DFT results

Crystal; Case; Theory; Remark; Result
the Mo vacancy on Mo/Si-terminated C11b MoSi2(103); ideal cut; RPBE; "the same calculation in r2SCAN missed its lab check on pure metals' adatoms; uses lower magnetic states in which it wasn't relaxed; this ideal face wouldn't be stable in equilibrium"; "migration barrier along [010] 2.35 eV; energy barrier for migration parallel to [010] from the lowest metastable minimum on the path 1.76 eV"
diffusion of the pair of substitutional Co and a vacancy on Si sites in bulk C11b WSi2; -; RPBE; not checked against measurements; migration energy 0.38 eV